Within r2SCAN+rVV10, a surface Hf atom (bonded to 6 O; 1.6 Å below the adsorbate-free surface's top heavy atom) beside the adsorbed product of the step O-H* + (O)2Hf(NMe2)2* → (O)3Hf(NMe2)* + HNMe2 (earlier: Hf(NMe2)4 binds at O-H and loses NMe2 as HNMe2, then the grafted group loses NMe2 as HNMe2 to another O-H) on hydroxylated monoclinic HfO2(001), with 7.6 bridging OH per nm² (coverage 0.95 per nm²) (remark: the product may have lower forms) is found to have a minimum bond distance r_min(Hf–O) of 1.99 Å and a max. Hf-O bond distance of 2.21 Å.